Formula & Case & Theory & Remark & Calculated harmonic O-H stretch frequency [cm^-1] & O-H bond length [Å] & Bader charge on H [e] \\
\hline
hydrogen interstitial (H_i) in amorphous In-Ta oxide with In:Ta = 5:1 & charge +1, as a hydroxyl whose O is bonded to In at 2.08 Å, In at 2.31 Å, with the next O 1.83 Å from H & r2SCAN & a learned potential made the glass; this method's wavenumbers just missed their lab check & 3330 & 0.985 & 0.60 \\
hydrogen interstitial (H_i) in a-In-Sn-Zn-O with In:Sn:Zn = 4:1:1 & charge +1, as a hydroxyl whose O is bonded to In at 2.19 Å, In at 2.22 Å, In at 2.57 Å, with the next O 2.31 Å from H & r2SCAN & a learned potential made the glass; this method's wavenumbers just missed their lab check & 3695 & 0.969 & 0.58 \\